formula; symmetry; method; result
SrAgF6; P-1; DFT (r2SCAN); "gap slope with pressure -16.9 meV/GPa; calculated gap slope with log volume 0.78 eV; calculated least direct gap slope with log volume 0.59 eV; log moment slope with log volume -0.17; hydrostatic bulk modulus 46.0 GPa"
BaS4O13; C2/c; DFT (r2SCAN); "gap slope with pressure 65.6 meV/GPa; calculated gap slope with log volume -1.30 eV; calculated least direct gap slope with log volume -1.33 eV; hydrostatic bulk modulus 19.8 GPa"
CsKNaBi; P-3m1; r2SCAN+rVV10; "gap slope with pressure 134 meV/GPa; calculated gap slope with log volume -1.73 eV; calculated least direct gap slope with log volume -1.73 eV; hydrostatic bulk modulus 12.9 GPa"
ZrHSeCl; R3m; r2SCAN+rVV10; "gap slope with pressure -12.7 meV/GPa; calculated gap slope with log volume 0.40 eV; calculated least direct gap slope with log volume -0.25 eV; hydrostatic bulk modulus 31.6 GPa"
YAg3Te3; R-3; r2SCAN+rVV10; "gap slope with pressure 6.6 meV/GPa; calculated gap slope with log volume -0.28 eV; calculated least direct gap slope with log volume -0.28 eV; hydrostatic bulk modulus 42.9 GPa"
K3PO3S; R3c; DFT (r2SCAN); "gap slope with pressure 158 meV/GPa; calculated gap slope with log volume -4.87 eV; calculated least direct gap slope with log volume -4.87 eV; hydrostatic bulk modulus 30.8 GPa"
Cd4BeTe5; I-4; r2SCAN+rVV10; "gap slope with pressure 79.7 meV/GPa; calculated gap slope with log volume -3.65 eV; calculated least direct gap slope with log volume -3.65 eV; hydrostatic bulk modulus 45.7 GPa"
CuFe2InSe4; I-42m; DFT (r2SCAN); "gap slope with pressure -14.0 meV/GPa; calculated gap slope with log volume 0.85 eV; calculated least direct gap slope with log volume 0.32 eV; log moment slope with log volume 0.31; hydrostatic bulk modulus 61.1 GPa"
MgZnSn2As4; I-4; r2SCAN+rVV10; "gap slope with pressure 78.0 meV/GPa; calculated gap slope with log volume -4.65 eV; calculated least direct gap slope with log volume -4.65 eV; hydrostatic bulk modulus 59.6 GPa"
La3ZnGaSe7; P6_3; r2SCAN+rVV10; "gap slope with pressure -77.9 meV/GPa; calculated gap slope with log volume 4.10 eV; calculated least direct gap slope with log volume 2.01 eV; hydrostatic bulk modulus 52.6 GPa"
K7LiSi8; Pa-3; DFT (r2SCAN); "gap slope with pressure 93.7 meV/GPa; calculated gap slope with log volume -1.81 eV; calculated least direct gap slope with log volume -1.92 eV; hydrostatic bulk modulus 19.3 GPa"
LaZn3As3; Pnma; DFT (r2SCAN); "gap slope with pressure -17.3 meV/GPa; calculated gap slope with log volume 1.21 eV; hydrostatic bulk modulus 69.6 GPa"